Task: estimate the HSE result for the Fe10 Si1(100) surface (C2/m, monoclinic) (5.0 Å film).
Answer: work function 3.96 eV

Task: estimate the r²SCAN+rVV10 result for the point defect v_Li^{×} in F6 Li2 V1 (P42/mnm, tetragonal) (36-atom cell).
Answer: computed widest gap near the Fermi level 2.753 eV and computed gap between filled and empty levels 0.000 eV

Q: What does PET-OMat-S (machine-learned potential) give for LaIn3Bi2 (C2/c) (remark: without LO-TO splitting)?
A: The top optical phonon is 125 cm⁻¹.

Task: estimate the HSE result for the Ag8 Au2 In1(001) surface (C2/m, monoclinic) (6.2 Å film) (remark: doubtful: it includes the strain energy of another functional's geometry).
Answer: surface energy 1.01 J/m²

Task: estimate the HISS result for the C2 N2 Ti3 V1(010) surface (Cm, monoclinic) (4.5 Å film).
Answer: computed band gap 0.00 eV

Q: What does LDA give for the point defect Sb_S (site 1 of 3) in Mo1 S3 Se7 Ta4 (Cm, monoclinic) (1 in 9)?
A: The density of states within about 0.4 eV of the Fermi level is 0.556 states/eV per atom.

Task: estimate the MS-PBEl result for the C3 Nb2 Zr2(001) surface (C2/m, monoclinic) (10.7 Å film).
Answer: work function 3.43 eV

Task: estimate the HSE result for the point defect Cd_Na (6-fold site) in Au1 Na2 Sn3 (P63/mmc, hexagonal) (1 in 8) (remark: doubtful: it includes the strain energy of another functional's geometry).
Answer: substitution energy 1.10 eV